First-principles data

rev-vdW-DF2//r2SCAN+rVV10 run on a-SiO2 (4.1 OH/nm²), GaCl3 adsorbed on a full inhibitor layer of (dimethylamino)trimethylsilane (bound by SiMe3(NMe2) + H* → SiC3H9* + C2H7N; 2.8 per nm²), less one molecule per cell,, lateral cell area: 1.45 nm² (remark: not checked against measurements; one patch of a glass that a learned potential made; the slab has a lower form) finished: molecular adsorption energy, E(surface + molecule) − E(surface) − E(molecule) = -0.86 eV
rev-vdW-DF2//r2SCAN+rVV10 run on amorphous HfO2 with 6.7 OH per nm², reaction O-H* + MoCp2H2 → O-MoH(C5H5)2* + H2 (MoCp2H2 = bis(cyclopentadienyl)dihydridomolybdenum), 1.19 nm² cell (remark: not checked against measurements; one patch of a glass that a learned potential made) finished: energy of the adsorbed products relative to the separated reactants = -0.02 eV, energy of the separated products relative to the separated reactants = 0.03 eV, energy of the separated products relative to the separated reactants, with surface annealing = -0.14 eV, product desorption energy = 0.04 eV
r2SCAN+rVV10 run on bare Ru(0001) slab, (cyclopentadienyl)tris(dimethylamido)hafnium adsorbed on a full inhibitor layer of octylphosphonic acid (bound by OctPO3H2 → PC8H18O3* + ½ H2; 5.7 per nm²), lateral cell area: 1.57 nm² (remark: not checked against measurements) finished: molecular adsorption energy, E(surface + molecule) − E(surface) − E(molecule) = -0.50 eV
transition-state theory on rev-vdW-DF2//r2SCAN+rVV10 run on clean (100) surface of TiN, reaction 2 CH3SO3* → C2H6SO3* + SO3* at a full inhibitor layer of methanesulfonic acid (bound by MeSO3H → CH3SO3* + ½ H2; 5.6 per nm²), lateral cell area: 1.78 nm² (remark: r2SCAN+rVV10 missed its lab check on layers' densities and losses; with estimated vibrations) finished: 250 °C rate constant in the forward direction, as log10(k/s⁻¹) = -11.6
r2SCAN+rVV10 run on bare W(110), tetrakis(dimethylamido)hafnium adsorbed on a full inhibitor layer of diethyl disulfide (bound by Et2S2 → 2 C2H5S*; 2.7 per nm²), 1.48 nm² cell finished: shortest distance from the molecule's Hf to an inhibitor's H = 3.33 Å, precursor Hf height relative to the top of the undisturbed layer (highest heavy atom) = 3.1 Å, total Bader charge of the adsorbed molecule = 0.02 e